Calculated properties

- Cs2TaI2Br4 (I4/mmm, No. 139): r2SCAN+rVV10 formation energy from the elements -1.42 eV atom⁻¹